crystal & symmetry & method & r2SCAN gap with SOC [eV] \\
\hline
rubidium potassium gold antimonide (Rb$_{3}$KAu$_{2}$Sb$_{2}$) & Pm & r2SCAN+SOC & 1.23 \\
BaHf(PO$_{4}$)$_{2}$ & P$\bar{3}$m1 & r2SCAN+SOC & 5.09 \\
magnesium tin germanide (Mg$_{4}$SnGe) & P4/mmm & r2SCAN+SOC & 0.11 \\
rubidium lanthanum yttrium telluride (Rb$_{2}$LaYTe$_{4}$) & P2/m & r2SCAN+SOC & 1.53 \\